Simulation summary

Calculations on an unsupported 8-cation-layer (101) slab cleaved from ferroelectric o-ZrO2 (Pca21) (polar axis c, with 3 NH3 taken up on each face per 37 Å² cell) with PBEsol on r2SCAN+rVV10 geometries (remark: not checked against measurements) yield an energy of the parent bulk crystal relative to the bulk monoclinic (P21/c) phase of 52.3 meV per cation.
Calculations on a free-standing (011) film of 3 cation layers cut from polar orthorhombic (Pca21) Hf0.5Zr0.5O2 (polar axis c, Hf and Zr in alternate planes, bare, faces named by its polarization as cut) with r2SCAN+rVV10 (remark: not checked against measurements) yield an energy of the parent bulk crystal relative to the bulk monoclinic (P21/c) phase of 38.7 meV per cation.
With r2SCAN on r2SCAN+rVV10 geometries, we obtain for an isolated slab with 6 metal-atom layers built from bulk P42/nmc HfO2 in the (001) orientation (indexed on a 3.6 × 3.6 × 5.2 Å cell, with 3 H2O taken up on each face per 25 Å² cell) (remark: not checked against measurements) an energy of the parent bulk crystal relative to the bulk monoclinic (P21/c) phase of 147.5 meV per cation.